{"compound": "Cs2VF4", "space_group": "I4/mmm", "system": "(001) surface, 21.9 Å film", "method": "DFT (PBEsol)", "remark": "not the ground state", "surface energy σ [J m-2]": 0.1}
{"compound": "SrSiS3", "space_group": "Pm-3m", "method": "DFT (r2SCAN)", "density of states within about 0.4 eV of the Fermi energy [states/eV per atom]": 0.373, "G_Hill [GPa]": 43.47, "polycrystalline Young's modulus (Hill) [GPa]": 109.3, "elastic stiffness c11 [GPa]": 123.9, "elastic stiffness c12 [GPa]": 50.76, "elastic stiffness c44 [GPa]": 48.80}
{"compound": "Ru3Rh2CoAl6", "space_group": "C2/m", "system": "Pd substituting for Ru (site 1 of 2), 1 in 6", "method": "DFT (r2SCAN)", "unit cell dimension a [Å]": 7.246, "b [Å]": 12.56, "length of lattice vector c [Å]": 4.186, "average nearest-neighbor distance at the 8-coordinate dopant site [Å]": 2.618, "ΔV_atom/V_atom [%]": 0.413}
{"compound": "HfVO4", "system": "(001) film, about 10 Å thick ({110} on the underlying tetragonal axes), with S for the outermost O", "method": "DFT (PBEsol)", "remark": "doubtful", "workfunction [eV]": 6.5}
{"compound": "V₂Ni₁₃", "space_group": "P1̄", "system": "neutral vanadium vacancy (Vac_{V}), supercell of 30 atoms", "method": "DFT (r2SCAN)", "remark": "doubtful", "density of states within about 0.4 eV of the Fermi energy [states/eV per atom]": 1.095, "near-EF spin polarization [%]": -49.85, "total spin magnetic moment of the cell [μ_B]": 11.21, "largest local spin magnetic moment μ_spin [μ_B]": 0.784}
{"compound": "LiLuNiGe(110) surface", "space_group": "F4̄3m", "system": "6.5-Å-thick slab", "method": "DFT (r2SCAN)", "workfunction [eV]": 2.8}
{"compound": "Zn₂In₃", "system": "(100)-oriented slab, approximately 11 Å thick, with Al on the outermost In sites", "method": "DFT (PBEsol)", "avg. NN distance rNN [Å]": 2.716, "geometric thickness (center to center of the outermost atoms) [Å]": 8.853, "separation between a replacement atom and the closest atom in the rest of the thin film [Å]": 2.700}
{"compound": "MgCd4Hg3S8", "space_group": "P3m1", "method": "GAM", "calculated largest Eg near the Fermi energy [eV]": 0.820, "calculated electronic gap between occupied and empty levels [eV]": 0.820}